First-principles data

1. baddeleyite-type HfO$_2$, B$_{i}$ defect, μ$_{tot}$(q = -1) = 0 μB, μ$_{tot}$(q = -2) = 1 μB: HSE06 (remark: one charge is never the lowest (negative U); the host also self-traps holes; such energies were too low in their lab check) vertical emission energy for radiative hole capture at charge state -2 3.61 eV